Calculated properties

Ni2Al3 (space group P-3m1), germanium-for-nickel substitution (Ge_Ni), element-rich limits at μi = μi(pure element) or where a vacancy formation energy reaches zero, other compounds neglected
functional: PBEsol on r²SCAN geometries
remark: not checked against measurements
heat of solution of bulk germanium at the Ni-rich limit: 1.94 eV
heat of solution of bulk germanium at the Al-rich limit: 0.38 eV

bare Si(100), with buckled dimers (p(2×2)), band of the N-C stretch of CH2 bonded to C and N (mixed with the N-C stretch of CH3 bonded to N; the higher in wavenumber of 2 such; 2 modes per cell) at the reacting site after the step Hf(NEtMe)4 → Hf(NEtMe)3* + NEtMe*, 1.2 nm² cell
functional: r²SCAN+rVV10
remark: the product may have lower forms
weight of the assigned motion in the band: 45 %

Au (gold) (space group Fm-3m), Cr impurity
functional: PBEsol on r²SCAN geometries
remark: the same calculation in r2SCAN missed its lab check on differences between solutes
equilibrium Ea for diffusion via vacancies, from the ground-state site: 1.68 eV

monoclinic ZrO2 (space group P21/c), Ni on Zr's site, charge -2, spin 1, about C1 symmetry, nucleus: Zr with 7 O at 1.97 to 2.33 Å, 3.8 Å from the atom with the most spin
functional: r²SCAN on HSE06 geometries
remark: not checked against measurements
e²qQ/h (⁹¹Zr): -22.0 MHz

4H-SiC (space group P63mc), Rh on Si's site, 4H polytype, hexagonal (h) Si site, charge +1
functional: HSE06 (partly with r²SCAN force constants) + T-matrix
remark: not checked against measurements; the defect's scattering is probably a little low; a charged defect's resonance can depend on the cell's size; from a small supercell, whose images affect the defect strongly
lowest resonant phonon-scattering frequency, sharp or broad, from the scattering phase shifts: 4.5 THz

NH3-assisted water attack on BF2–OSi(OH)3 with B–O bond rupture in the aqueous phase (molecular model of borosilicate glass), 3 additional explicit H₂O, etchant at 1 mol L⁻¹, associative reaction path
functional: ωB97M-V/SMD//B3LYP-D4
remark: this method missed its lab check; rough, as its top isn't a saddle
ΔE‡_elec(gas) contribution to ΔG‡ (25 °C): 37.9 kJ/mol
continuum solvation component of the Gibbs free energy barrier at 25 °C: 57.0 kJ/mol
zero-point energy contribution to the Gibbs free energy of activation at 25 °C: -8.0 kJ/mol
thermal enthalpy component of the free energy barrier at 25 °C: 1.4 kJ/mol
entropy term (-TΔS) of the free energy barrier at 25 °C: -5.6 kJ/mol

S/h-BN (one atom on a free-standing monolayer with a single B vacancy), where the atom lands
functional: RPBE-D3(0) on r²SCAN+rVV10 geometries
net spin moment: 1 μ_B

In-Ga-Zn oxide (amorphous, 2:3:1 metal atomic ratio), In atom (with a share of the trapped electrons; neighbours O at 2.05, 2.13 and 2.18 Å; nearest metal Ga at 2.58 Å; 2.48 Å from the defect) at an O vacancy holding one H (charge -1; as H on metal; the missing O was bonded to 3 In; nearest metals In at 1.8 Å, In at 2.3 Å, In at 2.5 Å, Zn at 2.9 Å and Ga at 3.0 Å)
functional: r²SCAN
remark: not checked against measurements; a learned potential made the glass; metals trap two of the electrons, and in HSE06 such forms are almost never as stable as charge +1; without the cell's charged background, about 0.2 eV higher per unit of positive charge; with the core hole its sign may differ
initial-state In 1s core-level binding energy shift relative to the In average in the defect-free film: -0.04 eV
initial-state contribution to the In 1s binding energy shift, referenced to the same atom with no defect present: 0.32 eV

a-InGaZnO4 slab with a surface OH concentration of 6.9 per nm², reaction OH* + H2O2 → OOH* + H2O (surface group's replacement), simulation cell of area 1.16 nm²
functional: transition-state theory on r²SCAN+rVV10
remark: not checked against measurements; a higher saddle may lie on the way; one patch of a glass that a learned potential made; the products lie above the transition state
log10 of the barrier-crossing rate in s⁻¹ per vacant site from the gas phase at 400 °C and 1 Torr: 4.5
log10(k/s⁻¹) from the adsorbed state at 100 °C: 3.4
log10(k/s⁻¹) from the adsorbed state at 200 °C: 5.2
log10(k/s⁻¹) from the adsorbed state at 300 °C: 6.3
log10(k/s⁻¹) from the adsorbed state at 400 °C: 7.1

alpha-alumina (space group R-3c), vacancy-germanium pair (v_O–Ge_Al), net magnetization 1 μB (q = -2), 0 μB (q = -3)
functional: HISS
remark: the same atoms are lower as another defect; a lower electronic state was found; such values missed their lab check
PL band width W(0 K) for hole capture by the -3 state: 0.64 eV

otherwise bare GaAs(110), reaction H* + H* → H2(g) (recombinative desorption) at two bonded surface atoms (Ga-H and Sb-H), surface supercell of 1.35 nm²
functional: transition-state theory on rev-vdW-DF2//r²SCAN+rVV10
remark: r2SCAN+rVV10 missed its lab check on barriers
common logarithm of the reaction rate constant over the barrier (s⁻¹) at T = 400 °C: 6.1
common logarithm of the reaction rate constant over the barrier (s⁻¹) at T = 550 °C: 7.4
common logarithm of the reaction rate constant over the barrier (s⁻¹) at T = 700 °C: 8.3

anatase (titanium dioxide), nitrogen-for-oxygen substitution (N_O), N↑ − N↓ equivalent to 1 μB at q = +4 and 2 μB at q = +3, higher-lying local minimum at q = +4
functional: HISS
remark: it has rearranged away from the named sites; one charge is never the lowest (negative U); such values missed their lab check
vertical absorption energy for exciting an electron from the defect at charge +3 to the conduction band: 4.30 eV

In-Ga-Zn oxide (amorphous, 1:4:1 metal atomic ratio), Ga atom (bonded to 4 O; 3.57 Å from the defect) at an O vacancy (charge 0; the missing O was bonded to 3 Ga; nearest metals Ga at 1.5 Å, Ga at 1.6 Å, Ga at 2.6 Å, Ga at 3.5 Å and Zn at 3.5 Å)
functional: HSE06 on r²SCAN geometries
remark: such values missed their lab check; a learned potential made the glass; the sign means little, as η is near 1
gallium-71 quadrupolar coupling C_Q: -13.8 MHz

step H2O* + F* → HF* + OH* on the η2-CuAl(001) surface terminated by Al/Cu (setting b < c < a)
functional: optB88-vdW//rev-vdW-DF2
remark: the same calculation in rev-vdW-DF2 missed its lab check; a lower minimum lies just before the saddle
barrier height from the separately adsorbed reactants: 1.11 eV

amorphous In-Zn mixed oxide with a molar In-to-Zn ratio of 1:5, O atom (neighbours Zn at 1.96 Å (which has 4 O), Zn at 1.98 Å (4 O), Zn at 2.13 Å (4 O), In at 2.17 Å (5 O); 2.84 Å from the defect) at an O vacancy (charge 0; the missing O was bonded to 4 Zn; nearest metals Zn at 1.7 Å, Zn at 1.9 Å, Zn at 2.1 Å, Zn at 2.8 Å and Zn at 2.9 Å)
functional: LAK with a full core hole on r²SCAN geometries
remark: such values missed their lab check; a learned potential made the glass; it may ionize in a larger cell
O K-edge absorption onset shift relative to the same atom without the defect: 0.22 eV
O K-edge NEXAFS centroid shift referenced to the same atom without the defect: 0.02 eV

silicon nitride wet-etch step in which aqueous F⁻ with NH4⁺ breaks the Si-N bond of the model cluster Si(NHSiH3)(OH)2-NHSiH3, explicit solvation by 3 extra waters, 1 molar etchant in preassociated form, associative channel
functional: LC-ωPBE-D3(BJ)/SMD//B3LYP-D4
remark: this method missed its lab check
G(reactant complex) − G(separated reactants) at 25 °C: 22.1 kJ/mol
ΔG of TS1 for Si-F bond formation at 25 °C with respect to the separate reactants: 47.0 kJ/mol
G_rel of the 1st intermediate (adduct, T = 25 °C, referenced to separated reactants): 33.2 kJ/mol
relative free energy of the second transition structure (H transfer) at 25 °C, with the sum of the isolated reactants set to zero: 42.6 kJ/mol
Gibbs energy ΔG of the 2nd intermediate (addition complex) relative to the infinitely separated reactants at 25 °C: 24.9 kJ/mol
Gibbs free energy of TS3 (Si-N bond cleavage) relative to the separated reactants at 25 °C: 33.9 kJ/mol

dissociative loss of F from Al(N(CH3)2)3F* to Al(N(CH3)2)3* + F* on Al-terminated ZrAl3(110) of D0₂₃ type
functional: rev-vdW-DF2
remark: this method puts whole depositions too far uphill
ΔEr (each adsorbed species calculated separately): -0.21 eV

TiN(111) slab capped by a complete layer of NH in place of the next N plane, F atom (in F5W; bonded to W; accepting 2 H bonds from N; one of 4 alike) of the adsorbed product of the step N-H* + WF6 → N-WF5* + HF, surface coverage 1.08 nm⁻²
functional: r²SCAN+rVV10
remark: an idealized termination; the product may have lower forms
d_F-W: 1.88 Å
length of the shortest hydrogen bond accepted from N (H to acceptor): 2.07 Å
Δz above the uppermost heavy atom of the adsorbate-free surface: 2.3 Å

perovskite BaZrO3 with 1 Zn for Zr and 2 Nb for Zr in 8 formula units, lowest arrangement found, stress-free, space group P4/m, pseudocubic axes a ≤ b ≤ c
functional: PBEsol on r²SCAN+rVV10 geometries
remark: not checked against measurements; its symmetry isn't settled
a-axis Born effective charge averaged over the O atoms: -2.95 e
mean oxygen dynamical effective charge along the b axis: -2.93 e
mean oxygen Born dynamical charge along c: -2.93 e

gaseous SnCl3(hfac), name: trichloro(hexafluoroacetylacetonato)tin
functional: G0W0@ωB97X-D3(BJ)//ωB97X-D3(BJ)
remark: not checked against measurements
binding energy of the occupied level numbered 8 from the HOMO, degenerate sets counted once: 13.8 eV
binding energy of the occupied level numbered 9 from the HOMO, degenerate sets counted once: 14.1 eV
binding energy of the occupied level numbered 10 from the HOMO, degenerate sets counted once: 15.4 eV
binding energy of the occupied level numbered 11 from the HOMO, degenerate sets counted once: 15.7 eV
binding energy of the occupied level numbered 12 from the HOMO, degenerate sets counted once: 16.1 eV
binding energy of the occupied level numbered 13 from the HOMO, degenerate sets counted once: 16.4 eV

RhAl (space group Pm-3m), Sn on Rh's site, rich limits set by the pure elements or spontaneous vacancies, ignoring other compounds
functional: PBEsol on r²SCAN geometries
remark: not checked against measurements; may not be converged with the cell's size
heat of solution of bulk tin at the Rh-rich limit: 4.79 eV
heat of solution of bulk tin at the Al-rich limit: 2.85 eV

clean Ge(100)-p(2×2) buckled-dimer surface after addition of 3.1 HBr per nm², recoil ejection of Br from the surface, 3.901 eV primary knock-on atom Br in the topmost position, 1 Br–Ge bond to the slab, directed along the normal toward vacuum, 1.28 nm² cell, 0 K, one simulation
functional: r²SCAN molecular dynamics
magnetization integrated over the atomic spheres of the Br at 18.39 fs: 0.00 μ_B
magnetization integrated over the atomic spheres of the Br at 38.19 fs: 0.00 μ_B
magnetization integrated over the atomic spheres of the Br at 62.39 fs: 0.00 μ_B
magnetization integrated over the atomic spheres of the Br at 93.19 fs: 0.33 μ_B
magnetization integrated over the atomic spheres of the Br at 132.79 fs: 0.41 μ_B

amorphous Ga-Zn mixed oxide with a molar Ga-to-Zn ratio of 1:1, Ga atom (bonded to 4 O; 3.42 Å from the defect) at an O vacancy holding one H (charge +1; as H on metal; the missing O was bonded to 1 Ga and 2 Zn; nearest metals Zn at 1.7 Å, Zn at 2.0 Å, Ga at 2.9 Å, Ga at 3.0 Å and Ga at 3.4 Å)
functional: r²SCAN
remark: not checked against measurements; a learned potential made the glass; without the cell's charged background, about 0.2 eV higher per unit of positive charge; with the core hole its sign may differ
initial-state Ga 1s core-level binding energy shift relative to the Ga average in the defect-free film: -0.12 eV
initial-state contribution to the Ga 1s binding energy shift, referenced to the same atom with no defect present: 0.07 eV

gaseous SnCl3(NEt2), name: trichloro(diethylamido)tin
functional: G0W0@ωB97X-D3(BJ)//ωB97X-D3(BJ)
remark: not checked against measurements
binding energy of the occupied level numbered 2 from the HOMO, degenerate sets counted once: 11.6 eV
binding energy of the occupied level numbered 3 from the HOMO, degenerate sets counted once: 11.8 eV
binding energy of the occupied level numbered 4 from the HOMO, degenerate sets counted once: 12.2 eV
binding energy of the occupied level numbered 5 from the HOMO, degenerate sets counted once: 12.7 eV
binding energy of the occupied level numbered 6 from the HOMO, degenerate sets counted once: 13.0 eV
binding energy of the occupied level numbered 7 from the HOMO, degenerate sets counted once: 13.1 eV